Computed values

| crystal | symmetry | case | method | G_Hill [GPa] | modulus of elasticity (Hill average) [GPa] | ν (Hill average) | longitudinal sound velocity vl (polycrystalline) [km/s] | transverse sound velocity vt of the polycrystalline aggregate [km/s] | Debye temperature (elastic) [K] |
|---|---|---|---|---|---|---|---|---|---|
| TiVB2 | P2_1/c | 2/2 superlattice | MACE-MPA-0 (machine-learned potential) | 170.8 | 416.3 | 0.219 | 9.616 | 5.770 | 889.7 |